DFT results

compound	symmetry	case	theory	remark	substitutional energy [eV]
intermetallic Sc3ZnAl2	P4/mmm, No. 123	point defect Li_{Zn}, 1 in 4	OFR2	doubtful: it includes the strain energy of another functional's geometry	0.79
ordered CaIr2Ga1.5Al0.5	P-4m2, No. 115	point defect In_{Ga} (4-fold site), 1 in 12	GGA-PBEsol	-	0.86
Sr3MnN3 (strontium manganese nitride)	Cmcm, No. 63	point defect Zn_{Mn}, 1 in 4	r²SCAN	-	1.77
FeIn2Se4 (iron indium selenide)	I-4, No. 82	point defect Cu_{Fe}, 1 in 5	r²SCAN	-	0.17